{"formula": "GaMe3 adsorbed on fluorinated rutile TiO2(110), with 5.2 terminal F and 5.2 bridging F per nm²", "case": "molecular adsorption, coverage 0.87 nm⁻²", "xc": "r²SCAN+rVV10", "remark": "not checked against measurements; the gap nearly closes, so it's sensitive to the cell and method; depends on the slab's thickness; the surface is metastable, as it has a lower form; at best metastable, as a reacted form is lower in r2SCAN+rVV10", "binding energy to the surface (negative if bound) [eV]": -0.41}